* Gd$_{2}$Cu$_{2}$O$_{2}$TeS (space group P4mm): DFT-r2SCAN avg. Bader vol. (Gd) 15.6 Å^3, avg. Bader vol. (Cu) 13.3 Å^3, avg. Bader vol. (O) 12.5 Å^3, avg. Bader vol. (Te) 32.8 Å^3, avg. Bader vol. (S) 22.1 Å^3
* V4CN (space group P21/c): DFT-r2SCAN volume 10.5 Å³ per atom